First-principles data

| Compound | Theory | d_min(adatom–Mo) at the saddle point of the lowest-energy hopping path [Å] | Height above the topmost atom of the clean surface at the saddle point of the lowest-barrier hop [Å] | Bader partial charge at the lowest-barrier hop's transition state [e] | Size of the adatom's Hirshfeld spin moment at the activated state of the easiest hop [Bohr magnetons] |
|---|---|---|---|---|---|
| one Ir atom adsorbed on (2×1)-O/Mo(110) with 1/2 ML O at 3-fold hollow sites | r²SCAN+rVV10 | 2.28 | 0.78 | -0.52 | 0.00 |